{"formula": "vacancy-compensated Sm-doped Pca2₁ Hf0.5Zr0.5O2, Sm on 6.25% of cation sites and vacancies on 1.56% of O sites", "case": "zero external stress, random alloy modelled by one Hf15Zr15Sm2O63 SQS", "xc": "r²SCAN+rVV10", "remark": "not checked against measurements", "Hill bulk modulus [GPa]": 208, "Hill shear modulus [GPa]": 104}
{"formula": "Gd- and F-doped o-ZrO2 (Pca2₁), Gd on 12.5% of cation sites and F on 6.25% of anion sites", "case": "zero external stress, random alloy modelled by one Zr28Gd4O60F4 SQS", "xc": "r²SCAN+rVV10", "remark": "not checked against measurements", "Hill bulk modulus [GPa]": 203, "Hill shear modulus [GPa]": 98}
{"formula": "polar orthorhombic (Pca21) Hf0.5Zr0.5O2 with Y on 3.12% of the cation sites, Sc on 3.12% of the cation sites and compensating vacancies on 1.56% of the O sites", "case": "stress-free, one quasi-random Hf15Zr15YScO63 cell", "xc": "r²SCAN+rVV10", "remark": "not checked against measurements", "Hill bulk modulus [GPa]": 217, "Hill shear modulus [GPa]": 107}
{"formula": "polar Pca2₁ phase of HfO2 with 12.5 cat.% Ti", "case": "zero external stress, random alloy modelled by one Hf28Ti4O64 SQS", "xc": "PBEsol", "remark": "not checked against measurements", "Hill bulk modulus [GPa]": 191, "Hill shear modulus [GPa]": 106}
{"formula": "polar orthorhombic (Pca21) ZrO2 with Al on 6.25% of the cation sites, Ge on 3.12% of the cation sites and compensating vacancies on 1.56% of the O sites", "case": "stress-free, one quasi-random Zr29Al2GeO63 cell", "xc": "PBEsol", "remark": "not checked against measurements; the polar phase is strongly distorted", "Hill bulk modulus [GPa]": 188, "Hill shear modulus [GPa]": 70}
{"formula": "polar o-phase (Pca21) Hf0.75Zr0.25O2 containing uncompensated O vacancies at a site concentration of 3.12%", "case": "zero external stress, random alloy modelled by one Hf24Zr8O62 SQS", "xc": "r²SCAN+rVV10", "remark": "not checked against measurements", "Hill bulk modulus [GPa]": 216, "Hill shear modulus [GPa]": 114}
{"formula": "t-phase HfO2 (space group P42/nmc) with 6.25 cation% Al and 6.25 cation% Ta", "case": "zero external stress, random alloy modelled by one Hf28Al2Ta2O64 SQS", "xc": "r²SCAN+rVV10", "remark": "not checked against measurements; the tetragonal cell is distorted, and is tetragonal only on average", "Hill bulk modulus [GPa]": 140, "Hill shear modulus [GPa]": 55}
{"formula": "Al-doped, O-deficient Pca2_1 HfO2 with Al on 6.25% of cation sites and O vacancies on 1.56% (charge-compensating) plus 1.56% (uncompensated) of the O sites", "case": "zero external stress, random alloy modelled by one Hf30Al2O62 SQS", "xc": "PBEsol", "remark": "not checked against measurements", "Hill bulk modulus [GPa]": 203, "Hill shear modulus [GPa]": 96}
{"formula": "polar orthorhombic ZrO2 with both Si substitution (6.25% of cation sites) and uncompensated O-site vacancies (3.12% of O sites)", "case": "zero external stress, random alloy modelled by one Zr30Si2O62 SQS", "xc": "HSE06", "remark": "not checked against measurements", "Hill bulk modulus [GPa]": 190, "Hill shear modulus [GPa]": 85}
{"formula": "ZrO2 in the polar orthorhombic Pca2_1 structure with Ga replacing 6.25% and Sc replacing 6.25% of the cations, charge-balanced by vacancies on 3.12% of the O sites", "case": "zero external stress, random alloy modelled by one Zr28Ga2Sc2O62 SQS", "xc": "LDA", "remark": "not checked against measurements; the polar phase is strongly distorted; uncertain, as one strain is very soft", "Hill bulk modulus [GPa]": 177, "Hill shear modulus [GPa]": 69}
{"formula": "tetragonal ZrO2 in P42/nmc with La at 12.5% and Ge at 6.25% of the cation sites and O vacancies at 3.12% of the O sites for charge neutrality", "case": "zero external stress, random alloy modelled by one Zr26La4Ge2O62 SQS", "xc": "r²SCAN+rVV10", "remark": "not checked against measurements; the tetragonal cell is distorted, and is tetragonal only on average", "Hill bulk modulus [GPa]": 191, "Hill shear modulus [GPa]": 55}
{"formula": "polar orthorhombic (Pca21) ZrO2 with Sn on 6.25% of the cation sites and uncompensated vacancies on 3.12% of the O sites", "case": "stress-free, one quasi-random Zr30Sn2O62 cell", "xc": "HSE06", "remark": "not checked against measurements", "Hill bulk modulus [GPa]": 182, "Hill shear modulus [GPa]": 96}